Calculated properties

D022 tantalum trialuminide (I4/mmm), at p = 6 GPa / PBEsol (remark: doubtful) / basal-plane ρe-ph at 300 K: 20.54 uOhm cm / phonon-limited electrical resistivity ρc at 300 K: 19.51 uOhm cm / electron-phonon coupling parameter: 0.101 / electron mean free path at 300 K: 35.63 nm; vs experiment: TaAl3 (I4/mmm) at ambient pressure: resistivity = 141.9 μΩ cm
CaCu5-type Cu₅Y (P6/mmm) / PBEsol / elastic stiffness c33: 216.3 GPa / elastic stiffness c44: 50.91 GPa / ν (Hill average): 0.323 / longitudinal sound speed in the polycrystalline material: 4.964 km s⁻¹ / vt (polycrystal): 2.538 km s⁻¹ / elastic-constant Debye temperature TD: 348.7 K